Q: What does r²SCAN give for Pd$_{2}$S$_{2}$SeTe (space group No. 1) (P1 ordering, 67% unlike pairs) (remark: doubtful: it includes the strain energy of another functional's geometry)?
A: The E − E(P21 ordering) is 4.286 meV/atom.